Task: estimate the r²SCAN result for Ni5CuSiAs2 in Amm2.
Answer: net spin moment 0.00 μB/atom

Q: What does r2SCAN+rVV10 give for AcF3 in P6_3/m?
A: The net spin moment is 0.00 μB/atom.